Calculated properties

With DFT-r2SCAN, we obtain for Gd2W3O12 (Pba2) an O 2p orbital occupancy per atom of 4.8 and a mean energy of the filled oxygen 2p states measured from the valence band edge of -1.91 eV.

With DFT-r2SCAN, we obtain for triclinic SiO<sub>2</sub> (silicon dioxide) (P-1, #2) a Si 3p orbital occupancy per atom of 0.9, a mean energy of the filled silicon 3p states measured from the valence band edge of -4.52 eV, an O 2p orbital occupancy per atom of 5.2 and a mean energy of the filled oxygen 2p states measured from the valence band edge of -2.64 eV.

With DFT-r2SCAN, we obtain for tetragonal InPd<sub>12</sub>Sb<sub>3</sub> (P4/mmm, #123) a Pd 4d orbital occupancy per atom of 9.4, a normalized first moment of the occupied Pd 4d projected density of states about E<sub>F</sub> of -3.08 eV, an In 5s orbital occupancy per atom of 1.2, a normalized first moment of the occupied In 5s projected density of states about E<sub>F</sub> of -6.10 eV, an In 5p orbital occupancy per atom of 1.9 and a normalized first moment of the occupied In 5p projected density of states about E<sub>F</sub> of -3.97 eV.

Calculations on orthorhombic SnZnCo (Cmcm, #63) with DFT-r2SCAN yield a Co 3d orbital occupancy per atom of 8.1, a normalized first moment of the occupied Co 3d projected density of states about E<sub>F</sub> of -1.64 eV, a Zn 3d orbital occupancy per atom of 10, a normalized first moment of the occupied Zn 3d projected density of states about E<sub>F</sub> of -7.62 eV, a Sn 5s orbital occupancy per atom of 1.6 and a normalized first moment of the occupied Sn 5s projected density of states about E<sub>F</sub> of -7.59 eV.

With DFT-r2SCAN, we obtain for Sc2Fe3Ga (R-3m) a Sc 3d orbital occupancy per atom of 1.9, a normalized first moment of the occupied Sc 3d projected density of states about E<sub>F</sub> of -1.61 eV, a Fe 3d orbital occupancy per atom of 6.8, a normalized first moment of the occupied Fe 3d projected density of states about E<sub>F</sub> of -2.23 eV, a Ga 4s orbital occupancy per atom of 1.3 and a normalized first moment of the occupied Ga 4s projected density of states about E<sub>F</sub> of -7.18 eV.

With r2SCAN+rVV10, we obtain for orthorhombic Rb<sub>5</sub>Te<sub>2</sub>Br<sub>2</sub> (Cmce, #64) a Rb 4p orbital occupancy per atom of 6.0, a mean energy of the filled rubidium 4p states measured from the valence band edge of -11.71 eV, a Te 5s orbital occupancy per atom of 1.8, a mean energy of the filled tellurium 5s states measured from the valence band edge of -9.74 eV, a Te 5p orbital occupancy per atom of 5.1 and a mean energy of the filled tellurium 5p states measured from the valence band edge of -1.32 eV.

With DFT-r2SCAN, we obtain for rhombohedral Al<sub>2</sub>S<sub>3</sub> (aluminium sulfide) (R-3c, #167) an Al 3p orbital occupancy per atom of 1.7, a S 3p orbital occupancy per atom of 4.7 and a mean energy of the filled sulfur 3p states measured from the valence band edge of -2.60 eV.

With r2SCAN+rVV10, we obtain for monoclinic NpGa<sub>2</sub>PbCl<sub>8</sub> (P2/m, #10) a Pb 6s orbital occupancy per atom of 2.0, a mean energy of the filled lead 6s states measured from the valence band edge of -6.87 eV, a Pb 6p orbital occupancy per atom of 1.2, a Ga 4s orbital occupancy per atom of 1.9, a mean energy of the filled gallium 4s states measured from the valence band edge of -2.53 eV and a Ga 4p orbital occupancy per atom of 0.8.

With DFT-r2SCAN, we obtain for cubic Ba<sub>3</sub>WO<sub>6</sub> (tribarium tungstate) (Fm-3m, #225) a Ba 5p orbital occupancy per atom of 5.9, a mean energy of the filled barium 5p states measured from the valence band edge of -11.20 eV, a W 5d orbital occupancy per atom of 3.0, a mean energy of the filled tungsten 5d states measured from the valence band edge of -3.76 eV, an O 2p orbital occupancy per atom of 5.2 and a mean energy of the filled oxygen 2p states measured from the valence band edge of -1.67 eV.

Calculations on trigonal FeC<sub>2</sub>O<sub>6</sub> (P-3, #147) with r2SCAN+U+rVV10 yield a Fe 3d orbital occupancy per atom of 5.6, a normalized first moment of the occupied Fe 3d projected density of states about E<sub>F</sub> of -6.14 eV, a C 2p orbital occupancy per atom of 1.3, a normalized first moment of the occupied C 2p projected density of states about E<sub>F</sub> of -6.21 eV, an O 2p orbital occupancy per atom of 4.7 and a normalized first moment of the occupied O 2p projected density of states about E<sub>F</sub> of -3.50 eV.

Calculations on orthorhombic CuNiSr<sub>2</sub>Ge<sub>4</sub> (Amm2, #38) with DFT-r2SCAN yield a Ni 3d orbital occupancy per atom of 8.9, a normalized first moment of the occupied Ni 3d projected density of states about E<sub>F</sub> of -1.94 eV, a Cu 3d orbital occupancy per atom of 9.7, a normalized first moment of the occupied Cu 3d projected density of states about E<sub>F</sub> of -3.38 eV, a Ge 4s orbital occupancy per atom of 1.6 and a normalized first moment of the occupied Ge 4s projected density of states about E<sub>F</sub> of -8.50 eV.

With DFT-r2SCAN, we obtain for Hf4MoGe3 (I4/mcm) a Ge 4p orbital occupancy per atom of 3.0 and a normalized first moment of the occupied Ge 4p projected density of states about E<sub>F</sub> of -3.54 eV.

Calculations on orthorhombic LiB<sub>13</sub>C<sub>2</sub> (Imma, #74) with DFT-r2SCAN yield a B 2p orbital occupancy per atom of 2.3, a C 2p orbital occupancy per atom of 3.5 and a mean energy of the filled carbon 2p states measured from the valence band edge of -4.37 eV.

With DFT-r2SCAN, we obtain for orthorhombic CoTmC<sub>2</sub> (Amm2, #38) a Tm 5d orbital occupancy per atom of 2.0, a normalized first moment of the occupied Tm 5d projected density of states about E<sub>F</sub> of -4.10 eV, a Co 3d orbital occupancy per atom of 7.8, a normalized first moment of the occupied Co 3d projected density of states about E<sub>F</sub> of -1.91 eV, a C 2p orbital occupancy per atom of 3.3 and a normalized first moment of the occupied C 2p projected density of states about E<sub>F</sub> of -5.28 eV.

Calculations on orthorhombic AlU (Pmma, #51) with DFT-r2SCAN yield a U 6d orbital occupancy per atom of 2.8, a normalized first moment of the occupied U 6d projected density of states about E<sub>F</sub> of -3.02 eV, a U 5f orbital occupancy per atom of 3.2, a normalized first moment of the occupied U 5f projected density of states about E<sub>F</sub> of -1.11 eV, an Al 3p orbital occupancy per atom of 1.8 and a normalized first moment of the occupied Al 3p projected density of states about E<sub>F</sub> of -3.06 eV.

Calculations on hexagonal Zn<sub>3</sub>Ta<sub>2</sub>Ge (P6<sub>3</sub>/mmc, #194) with DFT-r2SCAN yield a Ta 5d orbital occupancy per atom of 4.5, a normalized first moment of the occupied Ta 5d projected density of states about E<sub>F</sub> of -2.08 eV, a Zn 3d orbital occupancy per atom of 9.9, a normalized first moment of the occupied Zn 3d projected density of states about E<sub>F</sub> of -7.92 eV, a Ge 4s orbital occupancy per atom of 1.4 and a normalized first moment of the occupied Ge 4s projected density of states about E<sub>F</sub> of -10.05 eV.

With DFT-r2SCAN, we obtain for monoclinic ordered Ca<sub>3</sub>In<sub>1.5</sub>Al<sub>0.5</sub> (P2<sub>1</sub>/m, #11) an In 5s orbital occupancy per atom of 1.6, a normalized first moment of the occupied In 5s projected density of states about E<sub>F</sub> of -5.26 eV, an In 5p orbital occupancy per atom of 3.1, a normalized first moment of the occupied In 5p projected density of states about E<sub>F</sub> of -1.42 eV, an Al 3p orbital occupancy per atom of 3.2 and a normalized first moment of the occupied Al 3p projected density of states about E<sub>F</sub> of -1.19 eV.

Calculations on orthorhombic SnIn<sub>2</sub>Ir<sub>2</sub>RhY<sub>3</sub> (Amm2, #38) with DFT-r2SCAN yield an Y 4d orbital occupancy per atom of 2.0, a normalized first moment of the occupied Y 4d projected density of states about E<sub>F</sub> of -2.58 eV, a Rh 4d orbital occupancy per atom of 8.5, a normalized first moment of the occupied Rh 4d projected density of states about E<sub>F</sub> of -2.35 eV, an Ir 5d orbital occupancy per atom of 8.2 and a normalized first moment of the occupied Ir 5d projected density of states about E<sub>F</sub> of -2.36 eV.

With DFT-r2SCAN, we obtain for rhombohedral AlZn<sub>2</sub>CuSc<sub>4</sub> (R-3m, #166) an Al 3p orbital occupancy per atom of 2.9 and a normalized first moment of the occupied Al 3p projected density of states about E<sub>F</sub> of -2.30 eV.

Calculations on cubic CuRhZrSc (F-43m, #216) with DFT-r2SCAN yield a Cu 3d orbital occupancy per atom of 9.7 and a normalized first moment of the occupied Cu 3d projected density of states about E<sub>F</sub> of -3.42 eV.

With r2SCAN+rVV10, we obtain for trigonal BiGaKH (P3m1, #156) a K 3p orbital occupancy per atom of 6.0, a mean energy of the filled potassium 3p states measured from the valence band edge of -14.63 eV, a Ga 4s orbital occupancy per atom of 1.1, a mean energy of the filled gallium 4s states measured from the valence band edge of -6.77 eV, a Ga 4p orbital occupancy per atom of 2.1 and a Bi 6s orbital occupancy per atom of 1.6.

Calculations on rhombohedral Be<sub>2</sub>BO<sub>3</sub>Cl (R-3c, #167) with DFT-r2SCAN yield a B 2p orbital occupancy per atom of 1.0, a mean energy of the filled boron 2p states measured from the valence band edge of -5.32 eV, an O 2p orbital occupancy per atom of 5.0, a mean energy of the filled oxygen 2p states measured from the valence band edge of -4.06 eV, a Cl 3p orbital occupancy per atom of 5.4 and a mean energy of the filled chlorine 3p states measured from the valence band edge of -0.88 eV.

Calculations on monoclinic La<sub>4</sub>N<sub>2</sub>Se<sub>3</sub> (C2/m, #12) with r2SCAN+rVV10 yield a Se 4p orbital occupancy per atom of 4.6 and a mean energy of the filled selenium 4p states measured from the valence band edge of -1.83 eV.

With DFT-r2SCAN, we obtain for orthorhombic ordered Fe<sub>3</sub>Ga<sub>0.5</sub>Al<sub>0.5</sub> (Cmmm, #65) an Al 3p orbital occupancy per atom of 2.6 and a normalized first moment of the occupied Al 3p projected density of states about E<sub>F</sub> of -3.93 eV.